First-principles data

bare tetragonal SrTiO3(001), TiO2-ended, etch step *TiBr + HBr(g) → *TiBr-Br + H (on 1 O) (HBr splitting its H-Br bond; once the site has reacted with 1 HBr), 1.21 nm² cell | RPBE//r2SCAN+rVV10 (remark: not checked against measurements) | initial-state adsorption energy E<sub>ads</sub> (negative values indicate binding): -0.04 eV
otherwise Cl-covered Ge(001)-2×1, reaction C2H2(g) → C2H2* (addition to dangling bonds; one C atom bonds to each site) at the two atoms of one dimer (bare Ge and bare Ge), 2.56 nm² cell | rev-vdW-DF2//r2SCAN+rVV10 (remark: not checked against measurements) | binding energy before reaction (negative if bound): -0.78 eV | ΔE<sub>rxn</sub> from the separated reactants to the product: -1.80 eV